Calculated properties

According to DFT-r2SCAN, GaSb (F-43m) (in compression along [110], other stresses relaxed) has a dilatation ΔV/V_0 at an applied compressive strain of 12% of -6.9 %, a dilatation ΔV/V_0 at an applied compressive strain of 14% of -7.8 %, a dilatation ΔV/V_0 at an applied compressive strain of 14.6% of -8.0 % and a dilatation ΔV/V_0 at an applied compressive strain of 16% of -7.9 %.